DFT results

Compound & Space group & System & Method & Substitutional energy [eV] \\
\hline
BiKO2 & C2/c & Pb-for-Bi substitution, 1/8 substitution & r2SCAN+rVV10 & 1.28 \\